{"compound": "bare Mo(110)", "system": "surface Mo atom (bonded to 10 Mo, and to S of the adsorbate; level with the adsorbate-free surface's top heavy atom; one of 3 alike) beside reacted SOCl2 (split into S (on Mo), O (on Mo) and 2 × Cl (on Mo)), coverage 0.89 per nm²", "method": "r2SCAN+rVV10", "remark": "other products may be lower", "d_min(Mo–Mo) [Å]": 2.65, "max. Mo-Mo bond distance [Å]": 3.30, "d(Mo–S_ads) [Å]": 2.40}